DFT results

Q: What does LDA give for VBC [P$\bar{6}$m2] (+2.4% biaxial strain in the (11-20) plane, other dimensions held)?
A: The mean distance to the nearest neighbour is 1.834 Å, the shortest distance from B to its first shell of neighbours is 1.605 Å and the longest distance from B to its first shell of neighbours is 1.613 Å.